Calculated properties

r2SCAN+rVV10 run on triclinic VTeSe4 in P-1 finished: bulk modulus = 24 GPa